Calculated properties

[rev-vdW-DF2] Sc3C2Cl (space group P-3m1): density = 3.63 g/cm³, energy above competing phases = -55 meV/atom
[r2SCAN+rVV10] Pt₂SrGe₂ (space group P4/nmm, no. 129): density = 10.65 g/cm³, energy above competing phases = 9 meV/atom, cohesive energy = 5.31 eV/atom, states at Fermi level = 0.42 per eV per atom
[r2SCAN+rVV10] HgBiAgI₆ (space group P312, no. 149): density = 6.34 g/cm³, energy above competing phases = 14 meV/atom, cohesive energy = 2.07 eV/atom
[r²SCAN] V3ReOs (space group R3m): density = 12.98 g/cm³, cohesive energy = 6.34 eV/atom, states at Fermi level = 0.576 per eV per atom
[r²SCAN] NbTiLaO₆ (space group Pna2₁, no. 33): density = 5.50 g/cm³, energy above competing phases = -3 meV/atom, cohesive energy = 6.96 eV/atom
[r²SCAN] Mo₂Th₂C₃ (space group C2/m, no. 12): density = 10.21 g/cm³, energy above competing phases = 39 meV/atom, cohesive energy = 6.91 eV/atom, states at Fermi level = 0.30 per eV per atom
[r2SCAN+rVV10] ZnMgBa₂S₄ (space group Cm, no. 8): density = 4.05 g/cm³, energy above competing phases = 38 meV/atom
[r²SCAN] SrPbC₂N₄ (space group R3̄m, no. 166): density = 4.50 g/cm³, cohesive energy = 5.32 eV/atom